First-principles data

According to r²SCAN+rVV10, PtLa<sub>2</sub>Se (R-3m) has an elastic tensor component C<sub>11</sub> of 108 GPa, an elastic tensor component C<sub>12</sub> of 46.3 GPa, an elastic tensor component C<sub>13</sub> of 53.4 GPa, an elastic tensor component C<sub>33</sub> of 125 GPa, an elastic tensor component C<sub>44</sub> of 20.2 GPa and an elastic tensor component C<sub>14</sub> of 4.0 GPa.